Computed values

[r2SCAN] CuRbS4 in C2/c: mean atomic volume = 25.3 Å3/atom